Compound & Case & Functional & Remark & Result \\
\hline
clean Cu(111) surface & tris(dimethylamino)silane adsorbed on a full inhibitor layer of butanethiol (bound by BuSH → C4H9S* + ½ H2; 6.1 per nm²), less one molecule per cell,, 1.48 nm² cell & transition-state theory on optB88-vdW//r2SCAN+rVV10 & not checked against measurements; with estimated vibrations & base-10 logarithm of the rate constant for desorption of the intact molecule in s⁻¹ at 150 °C 11.1; base-10 logarithm of the rate constant for desorption of the intact molecule in s⁻¹ at 250 °C 12.5 \\
amorphous HfO$_2$ with 6.7 OH/nm² & reaction O-H* + Hf(NMe2)4 → O-Hf(NMe2)3* + HNMe2 (Hf(NMe2)4 = tetrakis(dimethylamido)hafnium) at a full inhibitor layer of octylphosphonic acid (bound by OctPO3H2 + OH* → PC8H17O3* + H* + H2O; 5.0 per nm²), less one molecule per cell,, 1.19 nm² cell & ωB97M-V//r2SCAN+rVV10 & not checked against measurements; from a constrained structure, not a true saddle; one patch of a glass that a learned potential made; the reference layer relaxed to a lower form & ΔE‡ relative to the separated reactants 4.44 eV; activation barrier from the adsorbed state 5.27 eV; change in transition-state energy due to the inhibitor (inhibited − uninhibited, most favorable site on each) 6.57 eV \\